First-principles data

Calculations on SrCaPbSnO6 [#7] with r2SCANh yield a calculated VBM–CBM gap of 2.57 eV. With DD-r2SCANH, we obtain for GaAl2P3 [#119] a calculated VBM–CBM gap of 2.42 eV. With hybrid DFT (HSE06), we obtain for spinel germanium nitride a calculated VBM–CBM gap of 3.48 eV. With hybrid DFT (HSE06), we obtain for Ba2CaLaSb2 [#115] a calculated VBM–CBM gap of 0.00 eV. Calculations on Sc2OSeF2 [R-3m] with evGW@r2SCAN yield a calculated VBM–CBM gap of 3.98 eV. Calculations on La4Ag2O [#139] (on the lattice of La4Cu2O) with hybrid DFT (HSE06) yield a calculated VBM–CBM gap of 0.00 eV. With hybrid DFT (HSE06), we obtain for TlCu3O2 [#3] (at 10 GPa) a calculated VBM–CBM gap of 0.00 eV. With hybrid DFT (HSE06), we obtain for TiMoSi [#129] a calculated VBM–CBM gap of 0.00 eV. In experiments on unstrained HfSiO4 (amorphous), the band gap is 6.0 eV. With hybrid DFT (HSE06), we obtain for HfSiO4 [I41/amd] (-1.5% biaxial strain in the (001) plane) a calculated VBM–CBM gap of 7.27 eV. Calculations on YZr3N4 [#221] with hybrid DFT (HSE06) yield a calculated VBM–CBM gap of 0.00 eV. With rVV10, we obtain for Ba2TeBr2 [#166] a calculated VBM–CBM gap of 2.48 eV. Calculations on MgYSn2 [#123] with DFT (r2SCAN) yield a calculated VBM–CBM gap of 0.00 eV. With WC, we obtain for barium cyanamide [#12] a calculated VBM–CBM gap of 3.22 eV. With HISS, we obtain for Ca2CuAuO4 [#123] a calculated VBM–CBM gap of 0.00 eV. With HISS, we obtain for KGaGeSeS3 [P1] a calculated VBM–CBM gap of 4.30 eV. With DD-PBE0, we obtain for MgZn5S4Se2 [#156] (+2% biaxial strain in the (0001) plane, other dimensions held) a calculated VBM–CBM gap of 2.84 eV. With hybrid DFT (HSE06), we obtain for ordered PbSe0.2Te0.8 [#12] (+1% biaxial strain in the (010) plane) a calculated VBM–CBM gap of 1.03 eV. With optB88-vdW, we obtain for ordered Zr0.5Ti0.5Si [#38] a calculated VBM–CBM gap of 0.00 eV. Calculations on AgHg2GaS4 [#121] (+2% biaxial strain in the (001) plane, other dimensions held) with DFT (r2SCAN) yield a calculated VBM–CBM gap of 0.45 eV. Calculations on CuSnBi [P63mc] with optB88-vdW yield a calculated VBM–CBM gap of 0.00 eV. With hybrid DFT (HSE06), we obtain for K5AuI3Br [#8] a calculated VBM–CBM gap of 3.96 eV. With optPBE-vdW, we obtain for Ag2HgGeTe4 [I-42m] a calculated VBM–CBM gap of 0.00 eV. Calculations on Sn3SiO8 [P-4m2] (at 2.5 GPa) with hybrid DFT (HSE06) yield a calculated VBM–CBM gap of 3.04 eV. With r2SCAN+SOC, we obtain for Hg2GeSiAs4 [#121] a calculated VBM–CBM gap of 0.00 eV. With AM05, we obtain for Mg4IrCu [I422] (at 7.5 GPa) a calculated VBM–CBM gap of 0.00 eV. Calculations on CsAcS2 [P63/mmc] with hybrid DFT (HSE06) yield a calculated VBM–CBM gap of 3.70 eV. Calculations on scheelite-type barium tungstate (at 1.5 GPa) with hybrid DFT (HSE06) yield a calculated VBM–CBM gap of 6.34 eV. Calculations on Ga2AlNSb2 [#44] with TASK yield a calculated VBM–CBM gap of 0.00 eV. With DFT (PBEsol), we obtain for ordered Mg0.75Zn0.25O [#47] a calculated VBM–CBM gap of 2.90 eV. Calculations on α-cristobalite-like carbon dioxide with hybrid DFT (HSE06) yield a calculated VBM–CBM gap of 8.84 eV. With B1WC, we obtain for Ba3As2Sb [#189] a calculated VBM–CBM gap of 0.88 eV. With WC, we obtain for TiAuZn2 [#123] a calculated VBM–CBM gap of 0.00 eV.